Calculated properties

## SiH4 + Br → SiH3 + HBr reaction with all species adsorbed on Mo(110)
rev-vdW-DF2 results
remark: not checked against measurements
reaction energy relative to isolated adsorbed species, without coadsorbate interactions: 2.19 eV

## *CH3CH2CH2 → *CH3CH2CH + *H over Ru(10-11)
optB88-vdW//rev-vdW-DF2 results
remark: not checked against measurements
reaction energy relative to isolated adsorbed species, without coadsorbate interactions: -0.44 eV